According to PBE+D3, SnSeClI (Cm) (remark: doubtful: it includes the strain energy of another functional's geometry) has a formation energy of -0.41 eV per atom.
According to DFT-LDA, Ni4CuSn5 (P4/m) has a formation energy of 0.04 eV per atom.